Computed values

| compound | system | theory | remark | result |
|---|---|---|---|---|
| low-density a-InGaZnO4 model with ρ = 5.53 g·cm⁻³ | O atom (bonded to 2 In and 2 Ga; 2.74 Å from the defect) at an O vacancy holding one H (charge -1; as H on metal; the missing O was bonded to 3 In and 1 Ga; nearest metals Zn at 1.4 Å, In at 1.8 Å, In at 2.3 Å, Ga at 3.0 Å and Ga at 3.5 Å) | DFT-r2SCAN | not checked against measurements; a learned potential made the glass; metals trap two of the electrons, and in HSE06 such forms are almost never as stable as charge +1; includes a lasting rearrangement of the glass; without the cell's charged background, about 0.2 eV higher per unit of positive charge; with the core hole its sign may differ | initial-state O 1s core-level shift (CLS) from the mean O binding energy in the defect-free film 0.57 eV; initial-state oxygen 1s core-electron binding energy minus that of the same atom without the defect 0.21 eV |
| HfO2(-111) (monoclinic, clean surface) | ordered monolayer of the phosphonic acid C10H6F17O3P (R-PO(OH)2 → RPO3H* + H*, R = 1H,1H,2H,2H-perfluorodecyl, H* on a surface anion), 2.29 molecules per nm², 1 per cell | rev-vdW-DF2 | this kind of calculation missed its lab check; such tilts were far too large; protons moved, so the layer isn't quite the equation's product | inclination of the molecular tails to the surface normal 56 ° |
| a-Si:H (10% H, H12Si108 cell) | one NH3 molecule | transition-state theory on r2SCAN on r2SCAN+rVV10 geometries | not checked against measurements; a learned potential made the glass; for the intact gas, which may also react with the glass; uncertain by an order of magnitude or more; a real film may be far more permeable; in some cells the gas only turns or shifts at the saddle, or the barrier is only a lower bound for its path, or a lower path may be missing, or the top is approximate, as no saddle converged, or what the saddle joins is unconfirmed, or another electronic state may be lower | lg P at 200 °C (permeability P in mol/(m·s·Pa), dilute permeant, median over 5 cells) -47.1; lg P at 400 °C (permeability P in mol/(m·s·Pa), dilute permeant, median over 5 cells) -37.8 |
| Al(CH3)Cl* → AlCl* + CH3* step on the Al-terminated (110) facet of γ-TiAl | - | RPBE//rev-vdW-DF2 | this method puts whole depositions too far uphill | reaction energy with each species adsorbed separately 0.30 eV |